We ran ωB97M-V//ωB97X-D3(BJ) on gaseous La(OH) (name: hydroxolanthanum) (remark: not a one-electron transition, so may not be a spectrum's first strong band) and found that its contribution of lanthanum 6s atomic orbitals to the molecular orbital that loses an electron on vertical ionization is 87 %, its contribution of lanthanum 5d atomic orbitals to the molecular orbital that loses an electron on vertical ionization is 9 % and its RMS radius of the orbital vacated by vertical ionization is 2.4 Å.